Simulation summary

When the reaction Hf-O + HBr → Hf-Br + H-O of one molecule with one Hf-O bond in a-Hf2Si2O5N2 (lowest located in a site search for this bond type) is calculated with r²SCAN+rVV10 (remark: barely checked against measurements; a learned potential made the glass; probably about 0.2 eV too low, to judge by coupled cluster on molecules; the search is unsure in glasses with a metal; the molecule may have easier ways to react; the attacked bond doesn't fully break), the transition-state energy (relative to the free gas and the empty glass) is 0.55 eV.
When an O atom (neighbours Ga at 1.85 Å (which has 4 O), Ga at 1.89 Å (4 O), Ga at 1.99 Å (4 O); 2.43 Å from the defect) at an O vacancy holding one H (charge 0; as H on metal; the missing O was bonded to 3 Ga; nearest metals Ga at 1.6 Å, Ga at 1.9 Å, Ga at 2.3 Å, In at 3.3 Å and In at 3.7 Å) in a-InGaO (In:Ga = 1:2) is calculated with HSE06 on r²SCAN geometries (remark: a learned potential made the glass; it may ionize in a larger cell; this form is never the stable one in HSE06), the net s spin on the atom (in its PAW sphere) is 0.010 electrons and the net p spin on the atom (in its PAW sphere) is 0.034 electrons.
We ran HSE06 on r²SCAN geometries on an O atom (bonded to 2 In, 1 Ga and 1 Zn; 2.66 Å from the defect) at interstitial H (charge +1; as a hydroxyl; nearest metals Zn at 2.4 Å, Zn at 2.5 Å, In at 2.6 Å, Ga at 2.6 Å and Ga at 2.8 Å) in amorphous mixed oxide of indium, gallium and zinc in the atomic proportions 4:1:1 (remark: such values missed their lab check; a learned potential made the glass) and found that its quadrupole coupling C_Q of ¹⁷O is 2.74 MHz.
When a free-standing 0.61 nm thick (001) film of PdSi in Pnma (8 atomic layers, both faces Si-terminated and cut 0.73 Å above the next Pd layer, 300 K, current along [100]) is calculated with PBEsol + non-self-consistent spin-orbit coupling on rescaled r²SCAN geometries (remark: not checked against measurements), the ballistic conductance per width is 2.76 G₀/nm, the ballistic conductance per cross-sectional area is 0.351 ×10¹⁵ S/m², the ratio to the bulk's ballistic conductance per area is 0.584 and the ratio to the bulk's conductivity (at the same constant relaxation time) is 0.236.
We ran hybrid DFT (HSE06) on oxygen vacancy in 5:1:3 amorphous In-Ga-Zn oxide (In:Ga:Zn cation ratio) (EF at the CBM, referenced to ½O2) (remark: a learned potential made the glass; not checked against measurements) and found that its standard deviation over samples of the formation energy at the most stable site (charge +2) is 0.16 eV.
We ran DFT (PBEsol) on amorphous Ti30Al45C25 (melt-quenched) (remark: some light atoms bonded to each other; a learned potential made the glass) and found that its density is 3.62 g/cm³.
When an O atom (neighbours Zn at 1.92 Å (which has 4 O), In at 2.08 Å (5 O), In at 2.10 Å (6 O), Zn at 2.41 Å (5 O)) in a-InZnO (In:Zn = 1:1) (1 eV broadening applied, energies calibrated with the experimental ZnO peak, for defect-free quenched realization 6 after reorganising to a lower-energy structure) is calculated with LAK with a full core hole on r²SCAN geometries (remark: such values missed their lab check; a learned potential made the glass), the onset of the O K-edge absorption (where the cross-section reaches 0.25 Mb) is 531.50 eV, the centroid of the O K-edge absorption (over 528 to 548 eV) is 538.44 eV, the peak energy of the O K-edge absorption (1st of 3 peaks) is 534.5 eV, the peak energy of the O K-edge absorption (2nd of 3 peaks) is 540.7 eV and the peak energy of the O K-edge absorption (3rd of 3 peaks) is 546.6 eV.
We ran PBEsol ΔSCF on r²SCAN+rVV10 geometries on a C atom (in C6H16HfN2; bonded to 3 H and N; one of 2 alike) of the adsorbed product of the step O-H* + O-Hf(NEtMe)3* → (O)2Hf(NEtMe)2* + HNEtMe (earlier: Hf(NEtMe)4 binds at O-H and loses NEtMe as HNEtMe) on hydroxylated (-111) face of monoclinic-phase ZrO2 bearing 4.5 bridging OH groups per square nanometer (adsorbate coverage of 0.75 per nm²) (remark: not checked against measurements; the product may have lower forms) and found that its core-level C 1s binding-energy shift (relative to C bonded to 3 H and N in gaseous Hf(NEtMe)4, a mean over 4 such atoms) is -0.78 eV.